Within r2SCAN, orthorhombic Ca26CrF54 (calcium chromium fluoride) (space group No. 71) (remark: the magnetic order is undecided) is found to have a magnetic moment of 0.0 μB/atom.
pyrochlore yttrium pyrogermanate (space group No. 227) was studied in r2SCAN, harmonic, where its lowest Γ-point optical phonon frequency (r2SCAN, negative if imaginary) equals 84 cm⁻¹, its ω_max(Γ) (r2SCAN, no LO-TO splitting) equals 753 cm⁻¹, its softest cell-doubling zone-boundary phonon in r2SCAN (imaginary frequencies given as negative) equals 86 cm⁻¹, its softest unstable phonon frequency calculated with the r2SCAN functional (negative, or 0 if there is none) equals 0 cm⁻¹, its ω_max (r2SCAN) equals 777 cm⁻¹ and its mode-averaged phonon frequency ω_avg from the r2SCAN meta-GGA equals 388 cm⁻¹.
Within HSE06, monoclinic La7LuTa8O8N16 (space group No. 8) is found to have a theoretical density of 9.38 g/cm3 and an energy above the convex hull of competing phases of 61 meV atom⁻¹.
orthorhombic SrAcRh intermetallic (space group No. 59) was studied in r2SCAN, where its magnetic moment equals 0.0 μB/atom.
Within r2SCAN+rVV10, orthorhombic Tl3AsSe4(010) surface (space group No. 62) is found to have an electron affinity χ from a semilocal functional of 3.89 eV and an ionization potential (semilocal DFT) of 4.82 eV.
Within r2SCAN, hexagonal Hf2Ni12P7 (hafnium nickel phosphide) (space group No. 174) is found to have a magnetic moment of 0.0 μB/atom.
Within r2SCAN+rVV10, monoclinic Al2Ge2O7 (space group No. 15) is found to have a theoretical density of 4.14 g/cm3, an energy above the convex hull of competing phases of 48 meV atom⁻¹ and a cohesive energy per atom of 5.75 eV/atom.
monoclinic ScNi3Ga2 intermetallic (space group No. 12) was studied in r2SCAN, where its shear modulus equals 57 GPa and its tensile modulus equals 151 GPa.
Within HSE06 with spin-orbit coupling where it matters, at 300 K, monoclinic ThB4O8 (space group No. 15) is found to have a HSE06 density-of-states hole mass mdh of 5.38 m0.
tetragonal Sc3SiN(111) surface (space group No. 127) was studied in r2SCAN, where its surface energy equals 1.6 J/m2.
Within r2SCAN+U+rVV10, the (10-12) facet of trigonal Ni7TiO16 (nickel titanium oxide) (space group No. 164) (spin polarization neglected) (remark: perhaps lowered by a distortion) is found to have a surface energy of 2.1 J/m2.
tetragonal DyHg2Sn intermetallic (space group No. 123) was studied in r2SCAN, where its ΔHf equals -0.5 eV/atom.